Calculated properties

| Crystal | Space group | Case | Functional | Remark | Result |
|---|---|---|---|---|---|
| amorphous In-Ga mixed oxide with a molar In-to-Ga ratio of 1:5 | - | O atom (bonded to 3 Ga; 3.68 Å from the defect) at an O vacancy (charge +2; the missing O was bonded to 1 In and 2 Ga; nearest metals Ga at 2.2 Å, Ga at 2.4 Å, Ga at 2.8 Å, Ga at 2.8 Å and In at 2.9 Å) | r²SCAN | such values missed their lab check; a learned potential made the glass | ¹⁷O quadrupole coupling constant (C_Q) 5.12 MHz; asymmetry parameter η of the electric field gradient tensor 0.29 |
| the second transition state in the aqueous oxidation of the Si-H bond of SiH(SiH3)(OH)-H (a cluster model of silicon) by HO2⁻ | - | 3 further explicit waters, etchant at 1 mol/L, multistep oxidation; at this point: H-O forms, Si-H breaks, O-O breaks and H transfer | ωB97M-V/SMD//B3LYP-D4 | probably too high, as this functional overestimates saddles with a long O-O bond | Wiberg bond index of the Si–H bond to the leaving group 0.53; net atomic charge of the silicon centre from intrinsic atomic orbitals 1.02 e; net atomic charge of the leaving H from IAO population analysis -0.18 e |
| an O vacancy near the interface of amorphous ZrO2 on amorphous Al2O3 | - | 5.4 Å into the amorphous ZrO2 from interface 1, total charge 0, reaction: the O vacancy + H2 → 2 H on its cations | r2SCAN+rVV10 | one path at one site in one model; the start was held apart, and is no minimum; the H2 is bound to the site; not checked against measurements | relative energy of the initial state (zero: separated neutral site and H<sub>2</sub> gas molecule) -0.06 eV |
| reactant complex of the gas-phase silylation Cu(iPr-amd) + SiHCl3 → Cu(SiCl3) + HiPr-amd | - | singlet; HiPr-amd: N,N'-diisopropylacetamidine, iPr-amd: N,N'-diisopropylacetamidinate | ωB97X-D3(BJ) | - | Cu-N internuclear distance for the bond broken in going from reactants to products 1.97 Å; Cu–N Mayer BO (bond cleaved in the reaction) 1.09; H-Si internuclear distance for the bond broken in going from reactants to products 1.64 Å; H–Si Mayer BO (bond cleaved in the reaction) 0.45; d(Cu–Si) for the bond formed by the reaction 2.28 Å; Cu-Si MBO (bond formed on reaction) 0.63 |
| α-quartz SiO2(0001) with 9.7 geminal silanols per nm² | - | band of the O-H stretch of hydrogen-bonded OH bonded to Si (the lower in wavenumber of 2 such; one mode per cell) at the reacting site after the step O-H* + SiMe3(NMe2) → O-SiMe3* + HNMe2, 1.4 nm² cell | r2SCAN+rVV10 | such values missed their lab check in r2SCAN+rVV10; the product may have lower forms; rough for a hydrogen-bonded group | anharmonicity-corrected wavenumber (Morse model) 3072 cm-1 |
| TiSi2 | Cmcm | Rh migration by the vacancy mechanism, on Si's site, paired with a vacancy of Si, axes a < c < b | r²SCAN | - | Bader charge on Rh at the saddle point -0.75 e; Rh magnetic moment at the saddle point 0 μB; relaxation volume ΔV<sub>rel</sub> at the transition state -4.4 Å^3; nearest rhodium-silicon distance at the transition state 2.58 Å; nearest rhodium-titanium distance at the transition state 2.59 Å |
| clean Pt(111) | - | Hf atom (bonded to 4 Cl, and to 2 Pt of the surface) of intact adsorbed HfCl4, surface concentration Γ = 0.94 nm⁻² | RPBE ΔSCF on r2SCAN+rVV10 geometries | not checked against measurements; less sure for a transition metal in a compound | shift in Hf 4f7/2 core ionisation energy (binding energy plus adsorbate-free surface work function) relative to hafnium attached to 4 Cl in HfCl<sub>4</sub> gas -2.72 eV |
| GeS<sub>2</sub> (amorphous) | - | one H2O molecule, at one cell's bottleneck, in a ring of 9 Ge and 9 S atoms, centred 2.72 Å from the nearest atom of the undisturbed glass, closest contact H to S 2.31 Å | transition-state theory on r2SCAN+rVV10 | not checked against measurements; a learned potential made the glass; a lower path may be missing; uncertain by an order of magnitude or more; a real film may be far more permeable | common logarithm of that cell's permeation coefficient in mol/(m s Pa) for a dilute gas at 200 °C -13.2; common logarithm of that cell's permeation coefficient in mol/(m s Pa) for a dilute gas at 400 °C -13.4 |
| W (tungsten) | Im-3m | randomly distributed substitutional Sb on W sites, N<sub>defects</sub>/N<sub>sites</sub> = 3.0/100 | PBEsol | - | calculated density 19.3 g/cm^3; relative volume difference from the pristine crystal with the same number of sites (uncertain by 0.5 percentage points or more) 0.8 % |
| structural model 3 of SiO<sub>2</sub> on (001)-oriented Si | - | Si atom (bonded to 4 Si at 2.31 to 2.36 Å; 2.4 Å from the defect's centre; 4.8 Å into the Si from the interface) at a Si vacancy (charge +1; spin moment 1 μB; 3.4 Å into the Si from the interface) in a stack | PBEsol ΔSCF on HSE06 geometries | atoms' shifts narrowly missed their lab check; one small model of the interface; the mean of any spin-split line; atoms move off their sites; the defect has rebonded away from its first site; the frozen core made Si's shifts 12% too large in test molecules | Si 2p core-level binding-energy shift ΔE<sub>B</sub> from the average peak position inside the pristine silicon 0.06 eV |
| Hf-doped GaN (P63mc, 2.78% of Ga sites substituted, 1.2×10²¹ cm⁻³) | - | neutral dopants in a periodic supercell, undoped r2SCAN lattice parameters, without SOC | r²SCAN | the same calculation in HSE06 missed its lab check | theoretical ΔE<sub>g</sub> on doping (host-like band edges) 0.053 eV |
| vacancy on the C site near the interface of SiO<sub>2</sub> on the polar faces of 4H-polytype SiC, model 3 | - | 5.8 Å into 4H-SiC from interface 2 (C face, (000-1), 4H-SiC/SiO<sub>2</sub>), site bonded to 4 Si | HSE06 | one site in one model | net magnetic moment (spin only) in charge state 0 0.00 μB; minimum silicon–silicon separation across the vacancy in the 0 charge state 2.61 Å |
| niobium interstitial in amorphous Ru<sub>50</sub>Ti<sub>50</sub> | - | relaxed from the largest voids, site-averaged | PBEsol on r2SCAN geometries | the same calculation in r2SCAN missed its lab check; a learned potential made the glass; single hops understate the barrier to diffusion | min E<sub>m</sub> (single hop) 1.32 eV |
| InGaZnO<sub>4</sub> (amorphous, low density, 5.53 g/cm³) | - | Zn atom (neighbours O at 1.94 and 1.97 Å; H at 1.64 Å; nearest metal Zn at 2.45 Å; 1.45 Å from the defect) at an O vacancy holding one H (charge 0; as H on metal; the missing O was bonded to 1 In and 2 Zn; nearest metals Zn at 1.5 Å, Zn at 2.2 Å, In at 2.3 Å, Ga at 3.0 Å and Zn at 3.4 Å) | r²SCAN | a learned potential made the glass; it may ionize in a larger cell; this form is never the stable one in HSE06 | N<sub>s</sub>↑ − N<sub>s</sub>↓ in the atom's PAW sphere 0.032 electrons; α minus β p-electron population in the atom's PAW sphere 0.056 electrons; d component of the site-projected spin magnetisation (PAW sphere) 0.019 electrons |
| amorphous phase of In-Ga-Zn-O with 2:1:3 cation stoichiometry | - | In atom (bonded to 4 O; to 5 O without the defect; 2.46 Å from the defect) at an O vacancy (charge 0; the missing O was bonded to 3 In and 1 Zn; nearest metals In at 1.7 Å, Zn at 1.9 Å, In at 2.5 Å, In at 2.6 Å and In at 3.2 Å) | r²SCAN | such values missed their lab check, which had only other elements; a learned potential made the glass; includes a lasting rearrangement of the glass; the sign means little, as η is near 1 | C_Q(¹¹⁵In) 264 MHz; asymmetry parameter η of the electric field gradient tensor 0.94 |
| OH⁻ attack on Si(SiH<sub>3</sub>)<sub>3</sub>-H (a cluster representing silicon) with Si–H cleavage in water | - | no added explicit waters, c(etchant) = 1 mol dm⁻³, via an associative pathway | PBE0-D3(BJ)/SMD//B3LYP-D4 | this method missed its lab check; no saddle was found, so a constrained structure stands in for it; with so few waters the separated reactants lie too high, so the etchant seems too reactive | Gibbs free energy change at 25 °C from the separated reactants to transition state 1 (Si-O bond-forming step) 33.4 kJ mol⁻¹ |
| surface-fluorinated monoclinic ZrO<sub>2</sub>(-111) (F coverage: 18.0 atoms/nm²) | - | reaction ZrBr* + F* + SiBr4(g) → ZrBr2* + SiFBr3(g) at a top Zr atom (originally bonded to 6 F; already out on the surface, 6.4 Å from its lattice site), surface: rebuilt, cell area: 1.33 nm² | RPBE//r2SCAN+rVV10 | not checked against measurements; the surface has many rebuilt forms, and lower ones may exist; the surface is metastable, as it has a lower form | reaction energy of ligand uptake -0.07 eV |
| rutile TiO2 with 1 Dy for Ti and 1 Ta for Ti in 16 formula units | - | lowest arrangement found, stress-free, space group Cm | HSE06 on r2SCAN+rVV10 geometries | not checked against measurements; the rutile cell can't hold a distortion that may lower it; 4f levels left out | theoretical E<sub>g</sub> 3.4 eV |
| NiSi<sub>2</sub> (nickel disilicide) | Fm-3m | Pd dopant on a Ni site, chemical potentials bounded by the elemental phases or spontaneous vacancy formation, competing compounds not considered | PBEsol on r2SCAN geometries | not checked against measurements | solution energy of Pd under Ni-rich conditions, relative to bulk Pd 0.72 eV; solution energy of Pd under Si-rich conditions, relative to bulk Pd -0.63 eV |
| amorphous phase of In-Ga-Zn-O with 2:3:1 cation stoichiometry | - | O atom (bonded to 3 In and 1 Zn; 3.48 Å from the defect) at interstitial H (charge -1; as H on metal; nearest metals In at 1.8 Å, Zn at 1.9 Å, Ga at 2.3 Å, In at 2.6 Å and In at 3.5 Å) | LAK on r2SCAN geometries | such values missed their lab check; a learned potential made the glass; usually not the lowest form at this charge; includes a lasting rearrangement of the glass | ¹⁷O quadrupole coupling constant (C_Q) 1.11 MHz |
| clean Ti(0001) | - | ordered monolayer of the amine C6H7N (R-NH2 → RNH2*, R = phenyl), packing density 4.49 molecules/nm², 2 per supercell | r2SCAN+rVV10 on rev-vdW-DF2 geometries | this kind of calculation missed its lab check; r2SCAN+rVV10's magnetism here may be an artefact; such changes were mostly too negative; not every molecule is bonded to the surface; a ring has leant over, and binds through its carbons; without spin, though the layer may be magnetic | ΔWF upon coating -2.03 eV |
| amorphous Ga-Zn mixed oxide with a molar Ga-to-Zn ratio of 2:1 | - | O atom (bonded to 2 Ga and 1 Zn; 2.68 Å from the defect) at an O vacancy (charge 0; the missing O was bonded to 3 Ga; nearest metals Ga at 1.6 Å, Ga at 1.7 Å, Zn at 3.4 Å, Zn at 3.4 Å and Ga at 3.5 Å) | r²SCAN | not checked against measurements; a learned potential made the glass; includes a lasting rearrangement of the glass; with the core hole its sign may differ | initial-state O 1s core-level binding energy shift relative to the O average in the defect-free film 0.03 eV; initial-state O 1s core-level binding energy shift relative to the same atom in the defect-free structure 0.00 eV |
| OH/NH-terminated β-Si<sub>3</sub>N<sub>4</sub>(0001) with 6.0 OH nm⁻² and 6.0 NH nm⁻² | - | Hf atom (in C12H33HfN4; bonded to 4 N, and to O of the surface) of reacted Hf(NEtMe)4 (turned into C12H33HfN4 (with H from the slab, on O)), surface concentration Γ = 0.67 nm⁻² | r2SCAN ΔSCF on r2SCAN+rVV10 geometries | not checked against measurements; the surface is metastable, as it has a lower form; other products may be lower; less sure for a transition metal in a compound | ΔBE(Hf 4f7/2) vs. Hf bonded to 4 N in Hf(NEtMe)4(g) 1.23 eV; initial-state contribution to the Hf 4f7/2 core-level shift relative to Hf bonded to 4 N in gaseous Hf(NEtMe)4 2.02 eV; final-state term of the Hf 4f7/2 CLS (total minus initial-state part) relative to Hf bonded to 4 N in gaseous TEMAH -0.79 eV |
| beta-PbF<sub>2</sub> (111) | - | reaction Pb* + 2 F* + 2 Al(CH3)3(g) → Pb vacancy + Pb(CH3)2(g) + 2 AlF(CH3)2(g) at a top Pb atom (originally bonded to 7 F), surface area of 1.35 nm² per cell | rev-vdW-DF2//r2SCAN+rVV10 | r2SCAN+rVV10 missed its lab check on which materials etch; may include a rearrangement of the surface; the vacancy's form may be peculiar to r2SCAN+rVV10 | net reaction energy per atom removed 2.17 eV |
| Cu (copper) | Fm-3m | (100) cleavage through a layer of substitutional P on Cu sites, 3.92 P atoms/nm² (1 per 4 primitive surface cells), charge-neutral supercell, cleaved between atomic layers 1.79 Å apart | r²SCAN | - | cohesive stress at a rigid separation of 2.2 Å 4.01 GPa |
| reactant complex of the gas-phase protolysis TaH2Cp2Cl + HCl → TaHCp2Cl2 + H2 | - | total electron spin 0 | PW6B95-D3(BJ)//ωB97X-D3(BJ) | not checked against measurements | enthalpy change from the free reactants at 298 K -31.1 kJ mol⁻¹ |
| (0001) face of wurtzite-structure ZnO after hydroxylation, carrying 5.6 OH bridges per nm² | - | surface Zn atom (bonded to 3 O, and to O of the adsorbate; 1.3 Å below the adsorbate-free surface's top heavy atom; one of 2 alike) beside the adsorbed product of the step OH* + tBuOH → OtBu* + H2O, surface concentration Γ = 0.92 nm⁻² | PBEsol ΔSCF on r2SCAN+rVV10 geometries | the slab has an unscreened polarization field; the slab's own field lowers the top's lines by roughly 0.2 eV against the substrate's; its calibration, in a metal, may not carry over; the product may have lower forms | Zn 2p3/2 BE (vs. E<sub>vac</sub> of the adsorbate-free surface, one-point calibration to experiment) 1024.27 eV |
| galena (lead sulfide) | - | Pd at an interstitial site, at the chemical-potential limit giving the lowest formation energy, Δμ(Pd) = -0.25 eV (elemental reference) | r2SCAN+rVV10 with HSE06 band edges | a lower state may be missing; not checked against measurements | defect formation energy at the valence band maximum (q = +1) 1.29 eV; defect formation energy at the valence band maximum (q = 0) 1.25 eV; formation energy with the Fermi level at midgap 1.25 eV |
| Ni(EtCp)2 adsorbed on Ni/Si-terminated NiSi(111) precovered with 3.9 CH3 per nm² | - | in-plane cell area 1.54 nm² | rev-vdW-DF2 | this method missed its lab check on clean surfaces | surface binding energy of the adsorbate, E<sub>b</sub> (negative if bound) -1.57 eV; change in adsorbate binding energy from the clean surface (positive = weakened, negative = strengthened) 0.58 eV |
| the reaction Ir(CH3C(O)CHC(CH2)O)* → Ir* + CH3C(O)CHC(CH2)O* on Ir(100) | - | - | RPBE//rev-vdW-DF2 | this method puts whole depositions too far uphill | reaction energy relative to isolated adsorbed species, without coadsorbate interactions 0.24 eV |
| H interstitial defect in the vicinity of the orthorhombic Hf<sub>0.5</sub>Zr<sub>0.5</sub>O<sub>2</sub>(100)/a-Al<sub>2</sub>O<sub>3</sub> interface | - | 0.1 Å into the amorphous Al2O3 from interface 1, bonded to 1 O at charge +1, bonded to 2 Al at charge -1, Fermi level at the VBM of orthorhombic Hf0.5Zr0.5O2, against H2 molecules | HISS | one site in one model; not checked against measurements | formation energy of the +1 charge state -3.78 eV |
| orthorhombic (Pca2_1) Hf<sub>0.5</sub>Zr<sub>0.5</sub>O<sub>2</sub>(001) ferroelectric capacitor with N-terminated ZrN(111) electrodes at zero bias | - | thickness: 8 cation planes, alloy: ordered, electrodes: ZrN (B1) strained to the film, model: abrupt single-domain, P reference: cubic fluorite | TASK on r2SCAN+rVV10 geometries | the same calculation in r2SCAN+rVV10 missed its lab check; the electrode is strained by up to 6.7%; an electrode reconstructed; includes any change in the interface's bonding | Δφ<sub>Bn</sub> on switching P from pointing toward the electrode to pointing away from it -0.51 eV |